GaCuO2 (Cmc2_1, #36), +0.75% biaxial strain in the (001) plane | rev-vdW-DF2 | density of states within about 0.2 eV of the Fermi energy 0.373 states/eV per atom | strain energy E_s 0.409 meV/atom | half-trace of the in-plane stress tensor (compression negative) 0.916 GPa
LiNbO3 (C2/m), -0.8% uniaxial strain along [010] | LDA | average electron effective mass 1.20 m0
cubic perovskite HgCsCl3, +1.5% uniaxial strain along [110], other dimensions held | PBE | minimum optical phonon frequency ω_min at the Γ point (imaginary modes negative) 33.32 1/cm
Pb3SeTe2 (P-3m1, #164) | PBE | calculated electronic band gap 0.67 eV